Calculated properties

Compound & Symmetry & System & Method & Remark & Result \\
\hline
isolated (100)-oriented GaN film with 6 cation layers, taken from the body-centred tetragonal P42/mnm structure & - & indexed with a = 5.5 Å, b = 5.5 Å, c = 3.2 Å, (2×1) slab, each surface with 4 adsorbed H$_2$O per 35 Å² & PBEsol on r2SCAN+rVV10 geometries & the same calculation in r2SCAN+rVV10 missed its lab check & surface energy (mean of both faces, relative to the crystal and free H2O at 0 K) -1.27 J/m²; energy change from the bare film (per H2O taken up, negative if favorable) -1.349 eV \\
cubic Y$_2$O$_3$ & - & vacancy-silicon pair (Va$_\text{O}$–Si$_\text{Y}$), charge +3, on the Y site with 6 O at 2.25 to 2.33 Å, atom: Y with 5 O at 2.13 to 2.49 Å, 2.4 Å from the defect & r2SCAN ΔSCF & such values missed their lab check, which had only other elements & core-level Y 3d binding-energy shift (relative to the same site in the perfect crystal) 1.23 eV; core-level Y 3d binding-energy shift (relative to the mean over Y's sites in the perfect crystal) 1.31 eV; initial-state part of the Y 3d shift (relative to the same site in the perfect crystal) 1.29 eV; final-state (screening) part of the Y 3d shift (relative to the same site in the perfect crystal) -0.06 eV \\
monoclinic HfO$_2$ & P2$_1$/c & tungsten-calcium pair (W$_\text{Hf}$–Ca$_\text{Hf}$), charge 0, atom: Ca with 7 O at 2.19 to 2.42 Å, part of the defect & r2SCAN ΔSCF & such values missed their lab check, which had only other elements & core-level Ca 2p binding-energy shift (relative to Ca on Hf's site at charge -2) 0.65 eV; initial-state part of the Ca 2p shift (relative to Ca on Hf's site at charge -2) 0.65 eV; final-state (screening) part of the Ca 2p shift (relative to Ca on Hf's site at charge -2) 0.00 eV \\
hydroxylated bixbyite In$_2$O$_3$(111) with 3.4 bridging OH/nm² & - & reaction O-H* + InI3 → O-InI2* + HI (first ligand exchange), 1.78 nm² supercell & HSE06-D3(BJ)//r2SCAN+rVV10 & not checked against measurements & adsorption energy before reaction (negative if bound) -2.83 eV; reaction energy (from the separated reactants to the separated products) -0.51 eV; reaction energy (from the separated reactants to the separated products, at the best site found) -0.61 eV \\
rutile GeO$_2$ & - & nitrogen-on-oxygen substitution, overall spin moment 1 μB when the defect charge is +4, 0 μB when it is +3, metastable arrangement when it is +3 & DD-r2SCAN & it has rearranged away from the named sites; the same atoms are lower as another defect; one charge is never the lowest (negative U); from an extrapolated curve; such barriers missed their lab check, and real ones can be far lower & classical capture barrier from the configuration-coordinate curves (electron capture at charge +4) 0.41 eV \\
aqueous [Ge(H$_2$PO$_4$)(OH)(H$_2$O)] complex & - & trigonal pyramidal, singlet, ligand bound by 1 phosphoryl O, protonated at phosphoryl O ×2; ligand, in any protonation state: phosphate & ωB97M-V/SMD//B3LYP-D4 with no outer waters & - & Wiberg bond order from Ge to the ligand's phosphoryl O 0.60; Wiberg bond order from Ge to hydroxide 0.75; Wiberg bond order from Ge to water 0.38 \\
gaseous Re(C5H4I)(CO)3 (C5H4I has SMILES Ic1cc[cH-]c1) & - & from the solid, SG P212121, 4 formula units in the primitive cell & rev-vdW-DF2 & - & dipole moment 4.70 D; mean Re-C bond length 2.171 Å \\
unpassivated InP(110) surface & - & etch step *PH2 + *PH → *P + PH3(g) (PH3 forming from PH2 and a neighbouring PH; once the site has reacted with 3 HCl), 1.47 nm² supercell & r2SCAN+rVV10 & not checked against measurements; a higher saddle may lie on the way; the initial surface may have a lower form; the reference surface relaxed to a lower form; the saddle covers only a later part of the step; the saddle covers only part of the step & reverse barrier (from the adsorbed products) 0.26 eV \\